Crystal & Symmetry & Case & Method & Remark & Maximum zone-center phonon frequency (no LO-TO splitting) [cm⁻¹] \\
\hline
HfNb2TiSi8 & Amm2 & - & MACE-MPA-0 (machine-learned potential) & without LO-TO splitting & 405 \\
cubic SrNbO3 & - & -0.5% [110] uniaxial strain & PET-OMAD-S (machine-learned potential) & without LO-TO splitting & 617 \\
intermetallic Eu6CdIn & P-6m2, no. 187 & - & PET-OMat-S (machine-learned potential) & without LO-TO splitting & 96 \\
B2 AuY & Pm-3m & - & SCAN & without LO-TO splitting & 109 \\
CuBS2 & I-42d, no. 122 & -2.4% biaxial strain parallel to (001) & GGA-PBEsol & without LO-TO splitting & 668 \\
ScBN2 & P3m1, no. 156 & - & SevenNet-l3i5 (machine-learned potential) & without LO-TO splitting & 1101 \\
LiCuH2 (lithium copper hydride) & P4/mmm, no. 123 & - & PET-MAD-S 1.6 (machine-learned potential) & without LO-TO splitting & 1109 \\
CsCl-type RuSi & Pm-3m & at 6 GPa & r²SCAN & without LO-TO splitting & 255 \\